Calculated properties

Ga2AlCu2NiZrSc2 in #38
functional: LDA
remark: doubtful: it includes the strain energy of another functional's geometry
energy of mixing from Sc2ZrNiCu2Al3 and Sc2ZrNiCu2Ga3 in the Amm2 structure: 3.037 meV/atom